r2SCAN on HSE06 geometries gives calcium at the gallium position next to zinc at the gallium position (Ca_Ga–Zn_Ga) in wurtzite GaN in P6_3mc, hexagonal (charge -1, spin 1/2, about Cs symmetry, nucleus: N with 3 Ga at 1.91 to 1.92 Å and 1 Zn at 2.00 Å, 3.11 Å from the atom with the most spin, mean of 2 alike) (remark: in a test radical the isotropic part was over 25% off the all-electron value) an isotropic hyperfine parameter A_iso of ¹⁴N of 2.93 MHz and a dipolar hyperfine coupling T of ¹⁴N (A∥ = A_iso + 2T) of 1.95 MHz. DD-PBE0 on HSE06 geometries predicts that germanium at the aluminum position next to a native nitrogen interstitial (Ge_Al–N_i) in wurtzite AlN (charge +1, spin 1/2, about Cs symmetry, nucleus: N with 1 N at 1.34 Å, 1 Ge at 1.83 Å and 1 Al at 1.88 Å, part of the defect and with the most spin) has an isotropic hyperfine parameter A_iso of ¹⁴N of 21.2 MHz, a dipolar hyperfine coupling T of ¹⁴N (A∥ = A_iso + 2T) of 29.9 MHz, a ¹⁴N NQCC of -2.71 MHz and an integrated spin magnetization in the atom's Voronoi volume of 0.566 electrons. HSE06 predicts that a silicon-on-nitrogen antisite defect next to titanium at the silicon position (Si_N–Ti_Si) in β-Si3N4 (charge +2, spin 3/2, on the N site with 3 Si at a mean 1.74 Å, about Cs symmetry, nucleus: N with 3 Si at 1.72 to 1.76 Å, 3.34 Å from the atom with the most spin, mean of 2 alike) (remark: the ground state is unsure) has an isotropic hyperfine parameter A_iso of ¹⁴N of 5.09 MHz, a dipolar hyperfine coupling T of ¹⁴N (A∥ = A_iso + 2T) of 0.58 MHz, a ¹⁴N NQCC of -2.38 MHz, a η of 0.16, an integrated spin magnetization in the atom's Voronoi volume of 0.040 electrons and a s-orbital spin population in the atom's PAW sphere of 0.005 electrons. HSE06 predicts that magnesium at the boron position next to a vacancy on the nitrogen sublattice (Mg_B–V_N) in hexagonal BN (at the measured lattice, charge -1, spin 1/2, about Cs symmetry, nucleus: N with 3 B at 1.44 to 1.45 Å, 3.48 Å from the atom with the most spin, mean of 2 alike) has an isotropic hyperfine parameter A_iso of ¹⁴N of 2.72 MHz, a dipolar hyperfine coupling T of ¹⁴N (A∥ = A_iso + 2T) of 0.59 MHz, a ¹⁴N NQCC of -0.14 MHz, a η of 0.51, an integrated spin magnetization in the atom's Voronoi volume of 0.015 electrons and a s-orbital spin population in the atom's PAW sphere of 0.001 electrons.